Simulation summary

Task: estimate the LDA result for the point defect v_Cd^× in CdO5SiSn (C2/c, monoclinic) (48-atom cell, from the pure elements) (remark: doubtful: it includes the strain energy of another functional's geometry).
Answer: E_f 6.3 eV

Task: estimate the HSE result for the point defect Se_O (site 4 of 4) in Cu2O10P2U (C2/m, monoclinic) (1 in 20) (remark: doubtful).
Answer: calculated widest band gap in the vicinity of the Fermi level 1.937 eV

Task: estimate the GGA-PBEsol result for the (111) surface of PtCu3 (Pm-3m) (10.6 Å film).
Answer: calculated band gap 0.0 eV
Experimentally, bulk PtCu3 (ordered L1_2, Pm-3m) has a band gap of 0 eV (metallic, no gap).

Q: What does HSE give for the point defect Sc_Pt^× (site 1 of 2) in MgPt4ScSi2 (Amm2, orthorhombic) (24-atom cell, from the pure elements) (remark: doubtful: it includes the strain energy of another functional's geometry)?
A: The E_f is 1.3 eV.